First-principles data

According to r2SCAN+rVV10//rev-vdW-DF2, SiF2CH3 adsorbed on Ni/Si-terminated NiSi(111) (remark: the same calculation in rev-vdW-DF2 missed its lab check) has an E_form using CH₄, SiH₄, HF and H₂ gases as references of -3.51 eV. At the RPBE//rev-vdW-DF2 level, MoO(OH) adsorbed on the Si-terminated Mo₅Si₃(110) surface (remark: the same calculation in rev-vdW-DF2 missed its lab check) shows a formation energy referenced to solid Mo and gas-phase H₂O and H₂ of -0.47 eV. At the rev-vdW-DF2 level, CH₂CC/δ-Ni₂Si(100) (Ni-terminated, axes b < a < c) (remark: this method missed its lab check) shows a ΔE_form (ref. CH₄(g) and H₂(g)) of 4.29 eV. At the optB88-vdW//rev-vdW-DF2 level, Al(CH3CH(CH2)CH3)3I adsorbed on Al-terminated Al3Ti(110) (remark: the same calculation in rev-vdW-DF2 missed its lab check) shows a reaction energy to form it from solid aluminum and gaseous CH₄, HI and H₂ of 4.74 eV. According to RPBE//rev-vdW-DF2, RuH(PF₂)₂ adsorbed on the Ru(0001) surface (remark: the same calculation in rev-vdW-DF2 missed its lab check; some starts fell apart, so it may be short-lived) has a reaction energy to form it from solid ruthenium and gaseous HF, PH₃ and H₂ of -3.18 eV. At the rev-vdW-DF2 level, the surface species AlH(pentane-2,4-dionato) on aluminum/nickel-terminated NiAl(110) (acac: acetylacetonate) (remark: this method missed its lab check) shows a reaction energy to form it from solid aluminum and gaseous CH₄, H₂O and H₂ of 2.44 eV. According to optB88-vdW//rev-vdW-DF2, adsorbed RuH(PF₃)₃ on the Ru/Si-terminated (110) surface of CsCl-type RuSi (remark: the same calculation in rev-vdW-DF2 missed its lab check) has a reaction energy to form it from solid ruthenium and gaseous HF, PH₃ and H₂ of -8.32 eV. According to rev-vdW-DF2, the cyclic adsorbate cyclo[C(CH)CHCHCHCH] on a Rh(211) slab (remark: this method missed its lab check) has a ΔE_form (ref. CH₄(g) and H₂(g)) of 5.00 eV. At the HSE level, amorphous InGaZnO₄ with one O atom replaced by N (where the host O had bonds of 2.02 Å to Ga and 2.11, 2.16 and 2.29 Å to In, Fermi level at the bottom of the conduction band, with respect to 1/2 N₂ and 1/2 O₂) (remark: a learned potential made the glass; not checked against measurements, and a related check on crystals missed; one site in one model) shows a formation energy in charge state -1 of 3.96 eV. At the rev-vdW-DF2 level, cyclo[C(CH3)CH2CH2CHCH] adsorbed on Sc/Si-terminated ScSi(010) (axes c < a < b) (remark: this method missed its lab check; the program warned about an electronic state) shows a ΔE_form (ref. CH₄(g) and H₂(g)) of 4.54 eV. At the RPBE//rev-vdW-DF2 level, Ti(HCl)Cp(NH)Cl adsorbed on N/Ti-terminated TiN(100) (remark: the same calculation in rev-vdW-DF2 missed its lab check; some starts fell apart, so it may be short-lived) shows a ΔE_form, energy zero set by solid Ti and CH₄, HCl, NH₃ and H₂ gases of 5.41 eV. At the HISS level, interstitial H near the interface of amorphous HfO2 on amorphous In3GaZn2O8 (6.3 Å into the amorphous In3GaZn2O8 from interface 1, bonded to 1 O at charge +1, bonded to 2 In at charge -1, Fermi level at the VBM of amorphous In3GaZn2O8, against H2 molecules) (remark: one site in one model; its depth differs with its charge; not checked against measurements) shows a defect formation energy in charge state -1 of 3.99 eV. According to HISS, one added water molecule (whole or as two hydroxyls) in amorphous In-Zn oxide (In:Zn = 1:1) (at a site beside a void where it rests at charge 0 as two hydroxyls, with O bonded to Zn at 1.96 Å, In at 2.11 Å, and O bonded to In at 2.22 Å, In at 2.23 Å, In at 2.55 Å, Fermi level at the conduction band minimum, against water vapour) (remark: a learned potential made the glass; not checked against measurements, and a related check on crystals missed; without dispersion; one site in one model) has a formation energy in charge state 0 of -1.33 eV. According to r2SCAN+rVV10//rev-vdW-DF2, atomic O adsorbed on Al/Co-terminated CoAl(110) (remark: the same calculation in rev-vdW-DF2 missed its lab check; the slab's lower magnetic state isn't used) has a ΔE_form (ref. H₂O(g) and H₂(g)) of -0.83 eV. According to rev-vdW-DF2, CCHCHC(C)O adsorbed on Ir(211) (remark: this method missed its lab check) has a ΔE_form with CH₄, H₂O and H₂ gases as the energy reference of 5.04 eV. According to r2SCAN+rVV10//rev-vdW-DF2, CH₂N adsorbed on the Mo(321) surface (remark: the same calculation in rev-vdW-DF2 missed its lab check) has a ΔE_form with CH₄, NH₃ and H₂ gases as the energy reference of -0.32 eV. At the rev-vdW-DF2 level, CH₂CCHC adsorbed on the Co(0001) surface (remark: this method missed its lab check) shows a ΔE_form (ref. CH₄(g) and H₂(g)) of 4.51 eV. According to optB88-vdW//rev-vdW-DF2, Ta(NH₂)F₂ adsorbed on the N-terminated (101̄1) surface of ε-TaN (remark: the same calculation in rev-vdW-DF2 missed its lab check) has a reaction energy to form it from solid tantalum and gaseous HF, NH₃ and H₂ of -5.62 eV. At the optB88-vdW//rev-vdW-DF2 level, Mo(HN(CH3)2)(N(CH3)2)3(NH) adsorbed on Mo/N-terminated β-Mo2N(001) (remark: the same calculation in rev-vdW-DF2 missed its lab check) shows a reaction energy to form it from solid molybdenum and gaseous CH₄, NH₃ and H₂ of 3.15 eV. At the rev-vdW-DF2 level, acac adsorbed on Al-terminated θ-CuAl2(001) (acac: acetylacetonate) (remark: this method missed its lab check; the surface itself rearranges) shows a ΔE_form with CH₄, H₂O and H₂ gases as the energy reference of 2.55 eV. At the r2SCAN+rVV10//rev-vdW-DF2 level, MoO(OH)Br2 adsorbed on Si-terminated tetragonal MoSi2(112) (remark: the same calculation in rev-vdW-DF2 missed its lab check; the surface itself rearranges) shows a reaction energy to form it from solid molybdenum and gaseous HBr, H₂O and H₂ of -4.41 eV. At the r2SCAN+rVV10//rev-vdW-DF2 level, SiH₂ adsorbed on the Si-terminated C54 TiSi₂(111) surface (remark: the same calculation in rev-vdW-DF2 missed its lab check) shows a ΔE_form (ref. SiH₄(g) and H₂(g)) of -0.33 eV. According to DD-PBE0, F_i in a-In-Ga-O (In:Ga = 3:1) (site of a threefold-coordinated fluoride anion at charge -1, F bound to Ga at 2.02 Å and In at 2.39 and 2.44 Å, EF at the bottom of the conduction band, with respect to ½F₂) (remark: a learned potential made the glass; not checked against measurements; one site in one model) has a formation energy in charge state -1 of -2.78 eV. At the rev-vdW-DF2 level, HfNBr(ads) on HfN(100) with Hf/N termination (remark: this method missed its lab check) shows a reaction energy to form it from solid hafnium and gaseous HBr, NH₃ and H₂ of -2.52 eV. According to HSE06 (relaxed in HSE06), interstitial O in a non-crystalline In-Ga-Zn mixed oxide (In:Ga:Zn = 5:1:3 by moles of metal) (site whose q = 0 relaxed structure is a peroxide, cation distances 2.03 Å (Zn), 2.18 Å (In) and 2.65 Å (In) for one O, 2.10 and 2.16 Å (both In) for the other, n-type limit with EF at the CBM, ½O₂ reservoir) (remark: a learned potential made the glass; not checked against measurements, and a related check on crystals missed; one site in one model) has a formation energy in charge state 0 of 1.13 eV, a formation energy in charge state -1 of 0.66 eV and a formation energy in charge state -2 of -0.23 eV. At the DD-PBE0 level, the Cl_O defect in a-In-Ga-Zn-O with a cation ratio of In:Ga:Zn = 1:1:4 (relative to half a molecule each of Cl₂ and O₂, electron chemical potential at the CBM, O site with original nearest neighbours Zn at 1.97, 1.97 Å and In at 2.08, 2.48 Å) (remark: a learned potential made the glass; not checked against measurements; one site in one model; includes a lasting rearrangement of the glass) shows a formation energy in charge state +1 of 1.46 eV and a formation energy in charge state -1 of 2.74 eV. According to HISS, amorphous gallium zinc oxide (1:1 Ga:Zn) with one O replaced by N (for EF at the conduction band minimum and ½N₂ and ½O₂ reservoirs, at the oxygen site formerly bound to gallium at 1.83 and 1.88 Å and zinc at 1.99 Å) (remark: a learned potential made the glass; not checked against measurements, and a related check on crystals missed; a single hole may be bound too weakly; one site in one model) has a formation energy in charge state 0 of 4.41 eV. According to HISS, near-interface N vacancy in Si₃N₄/Si(001) (0.2 Å into the amorphous Si₃N₄ from interface 2, site bonded to 3 Si, EF at the VBM of Si, vs. N₂ molecules) (remark: one site in one model; not checked against measurements) has a defect formation energy in charge state +3 of 1.80 eV, a defect formation energy in charge state +2 of 1.94 eV, a defect formation energy in charge state 0 of 2.99 eV and a defect formation energy in charge state -1 of 3.96 eV. According to r2SCAN+rVV10//rev-vdW-DF2, CH₂N(ads) on IrAl(110) with Al/Ir termination (remark: the same calculation in rev-vdW-DF2 missed its lab check) has a ΔE_form with CH₄, NH₃ and H₂ gases as the energy reference of 1.14 eV. According to RPBE//rev-vdW-DF2, C2H5 adsorbed on Si-terminated TiSi(210) (axes b < c < a) (remark: the same calculation in rev-vdW-DF2 missed its lab check) has a ΔE_form (ref. CH₄(g) and H₂(g)) of 1.75 eV. At the optB88-vdW//rev-vdW-DF2 level, CH₃CH(CH₂)CH₃ adsorbed on the Al-terminated Al₃Ta(110) surface (remark: the same calculation in rev-vdW-DF2 missed its lab check) shows a ΔE_form (ref. CH₄(g) and H₂(g)) of 1.98 eV. According to RPBE//rev-vdW-DF2, cyclo-CH(SiH)CHCHCHCH adsorbed on the Co/Si-terminated CoSi₂(110) surface (remark: the same calculation in rev-vdW-DF2 missed its lab check) has a ΔE_form with SiH₄, CH₄ and H₂ gases as the energy reference of 6.56 eV.